DFT results

formula  space group  system  method  remark  result
delta-Y2S3  -  mobile holes (h⁺)  r2SCAN + SOC  -  S (600 K, doping 1e+18 cm⁻³) 586 μV/K; S (600 K, doping 1e+19 cm⁻³) 388 μV/K; S (600 K, doping 1e+20 cm⁻³) 199 μV/K; S (600 K, doping 1e+21 cm⁻³) 71 μV/K
Sr6Se5S  C2/m  mobile holes (h⁺)  r2SCAN + SOC  -  S (600 K, doping 1e+18 cm⁻³) 608 μV/K; S (600 K, doping 1e+19 cm⁻³) 410 μV/K; S (600 K, doping 1e+20 cm⁻³) 221 μV/K; S (600 K, doping 1e+21 cm⁻³) 84 μV/K
GaSi3C3N  Pm  mobile holes (h⁺)  r2SCAN + SOC  -  S (600 K, doping 1e+18 cm⁻³) 616 μV/K; S (600 K, doping 1e+19 cm⁻³) 420 μV/K; S (600 K, doping 1e+20 cm⁻³) 237 μV/K; S (600 K, doping 1e+21 cm⁻³) 110 μV/K
Sn(SO3)2  P21/c  mobile holes (h⁺)  r2SCAN + SOC  -  S (600 K, doping 1e+18 cm⁻³) 699 μV/K; S (600 K, doping 1e+19 cm⁻³) 500 μV/K; S (600 K, doping 1e+20 cm⁻³) 304 μV/K; S (600 K, doping 1e+21 cm⁻³) 121 μV/K
KSr4(BO3)3  Ama2  electrons as charge carriers  r2SCAN + SOC  -  S (600 K, doping 1e+18 cm⁻³) -496 μV/K; S (600 K, doping 1e+19 cm⁻³) -301 μV/K; S (600 K, doping 1e+20 cm⁻³) -127 μV/K
ZrTi2N4  Cmcm  electrons as charge carriers  HSE06 + SOC  -  S (600 K, doping 1e+18 cm⁻³) -6 μV/K; S (600 K, doping 1e+19 cm⁻³) -9 μV/K; S (600 K, doping 1e+20 cm⁻³) -30 μV/K; S (600 K, doping 1e+21 cm⁻³) -34 μV/K
AuSn2As3  Cc  electrons as charge carriers  r2SCAN + SOC  The undoped crystal's own electrons and holes change the coefficient by 10 μV/K or more up to 10²⁰ per cm³ at 300 K, up to 10²⁰ at 600 K and up to 10²⁰ at 900 K, and the second set's often at heavier doping and lower temperature too. Those values hang on the overlap, and on giving electrons and holes the same relaxation time. r2SCAN can close a real gap. HSE06 gives these bands no gap  S (600 K, doping 1e+18 cm⁻³) -24 μV/K; S (600 K, doping 1e+19 cm⁻³) -25 μV/K; S (600 K, doping 1e+20 cm⁻³) -37 μV/K; S (600 K, doping 1e+21 cm⁻³) -52 μV/K
BiSeI  Pnma  electrons  HSE06 + SOC  -  S (600 K, doping 1e+18 cm⁻³) -628 μV/K; S (600 K, doping 1e+19 cm⁻³) -429 μV/K; S (600 K, doping 1e+20 cm⁻³) -230 μV/K; S (600 K, doping 1e+21 cm⁻³) -44 μV/K
NaCl3  Pnma  holes  r2SCAN + SOC  The holes are so heavy that they may hop rather than move in bands, which the calculation assumes  S (600 K, doping 1e+18 cm⁻³) 832 μV/K; S (600 K, doping 1e+19 cm⁻³) 634 μV/K; S (600 K, doping 1e+20 cm⁻³) 435 μV/K; S (600 K, doping 1e+21 cm⁻³) 241 μV/K
Ba3WO6  Fm-3m  electrons  HSE06 + SOC  -  S (600 K, doping 1e+18 cm⁻³) -651 μV/K; S (600 K, doping 1e+19 cm⁻³) -453 μV/K; S (600 K, doping 1e+20 cm⁻³) -259 μV/K; S (600 K, doping 1e+21 cm⁻³) -98 μV/K
LaAsTe  Pnma  mobile holes (h⁺)  HSE06 + SOC  -  S (600 K, doping 1e+18 cm⁻³) 177 μV/K; S (600 K, doping 1e+19 cm⁻³) 368 μV/K; S (600 K, doping 1e+20 cm⁻³) 191 μV/K; S (600 K, doping 1e+21 cm⁻³) 47 μV/K
Sr4HfTi3O12  Cmmm  mobile holes (h⁺)  r2SCAN + SOC  -  S (600 K, doping 1e+18 cm⁻³) 804 μV/K; S (600 K, doping 1e+19 cm⁻³) 606 μV/K; S (600 K, doping 1e+20 cm⁻³) 408 μV/K; S (600 K, doping 1e+21 cm⁻³) 214 μV/K